Calculated properties

PBEsol gives the band of the symmetric Hf-Cl stretch of Cl bonded to Hf (one mode per cell) at the reacting site after the step Si-H* + HfCl4 → Si-HfCl3* + HCl on H-saturated Si(100)-2×1 (two H per dimer, one on each Si) (1.2 nm² surface cell) (remark: not checked against measurements; the product may have lower forms) an infrared intensity (per cell, field normal to the surface) of 0.2 km/mol. PBEsol predicts that the band of the Si-H stretch of SiH bonded to three C (the lower in wavenumber of 2 such; one mode per cell) at the reacting site before the step SiH4(g) → SiH3* + H* (at two bonded surface atoms (bare Si and bare C)) on otherwise hydrogen-covered (11-20) face of 4H-SiC (1.1 nm² surface cell) (remark: not checked against measurements; rough, from few k-points) has an infrared intensity (per cell, summed over both in-plane directions) of 130 km/mol. PBEsol predicts that the band of the bend of CH bonded to two C and Hf (mixed with the C-C stretch of CH bonded to two C and Hf; the 3rd highest in wavenumber of 5 such; 2 modes per cell) at the reacting site before the step O-H* + O-Hf(C5H5)(NMe2)2* → (O)2Hf(C5H5)(NMe2)* + HNMe2 (earlier: HfCp(NMe2)3 binds at O-H and loses NMe2 as HNMe2) on OH-terminated amorphous SiO2 (4.1 OH nm⁻²) (1.5 nm² surface cell) (remark: not checked against measurements; one small patch, and a learned potential made the glass) has an infrared intensity (per cell, field normal to the surface) of 11 km/mol. PBEsol gives the band of the bend of NH bonded to two Si (the 2nd highest in wavenumber of 4 such; one mode per cell) at the reacting site before the step N-HfCl3* + NH3 → N-HfCl2(NH2)* + HCl (earlier: HfCl4 binds at N-H and loses Cl as HCl) on NH2/NH-terminated β-Si3N4(0001) (6.0 NH2 nm⁻², 6.0 NH nm⁻²) (1.5 nm² surface cell) (remark: not checked against measurements; rough, from few k-points) an infrared intensity (per cell, summed over both in-plane directions) of 260 km/mol. PBEsol predicts that the band of the antisymmetric deformation of CH3 bonded to C (mixed with the scissor of CH2 bonded to C and N; 5 modes per cell) at the reacting site after the step Ge-H* + Hf(NEtMe)4 → Ge-Hf(NEtMe)3* + HNEtMe on H-saturated Ge(100)-2×1 (two H per dimer, one on each Ge) (1.3 nm² surface cell) (remark: not checked against measurements; the product may have lower forms) has an infrared intensity (per cell, field normal to the surface) of 13 km/mol. r2SCAN+rVV10 predicts that the band of the Hf-Cl stretch of Cl bonded to Hf (one mode per cell) at the reacting site before the step (O)2HfCl2* + H2O → (O)2HfCl(OH)* + HCl (earlier: HfCl4 binds at O-H and loses Cl as HCl, then the grafted group loses Cl as HCl to another O-H) on hydroxylated monoclinic HfO2(-111), with 2.3 terminal OH and 2.3 bridging OH per nm² (1.3 nm² cell) (remark: not checked against measurements) has an infrared intensity (per cell, field normal to the surface) of 14 km/mol. PBEsol gives the band of the O-H stretch of OH bonded to two Al (the lower in wavenumber of 2 such; one mode per cell) at the reacting site before the step O-H* + SiCl4 → O-SiCl3* + HCl on hydroxylated α-Al2O3(0001), with 15.3 bridging OH per nm² (1.4 nm² cell) (remark: not checked against measurements) an infrared intensity (per cell, field normal to the surface) of 6.8 km/mol. r2SCAN+rVV10 predicts that the band of the bend of NH bonded to three Al (the 2nd highest in wavenumber of 3 such; one mode per cell) at the reacting site after the step N-H* + HfCl4 → N-HfCl3* + HCl on AlN(10-10) surface with each top-layer Al capped by one NH2 and each top-layer N by one H (0.9 nm² surface cell) (remark: not checked against measurements; noisy force constants; the product may have lower forms) has an infrared intensity (per cell, field normal to the surface) of 3.6 km/mol.